Calculated properties

formula  symmetry  method  phonon-limited basal-plane resistivity at 300 K [μΩ-cm]  e-ph resistivity at 300 K (I ∥ c) [μΩ-cm]  electron-phonon coupling strength λ  electron mean free path λ (300 K) [nm]
LaIr2Zn2B  P4/mmm, no. 123  DFT-r2SCAN  26.48  20.28  0.152  15.14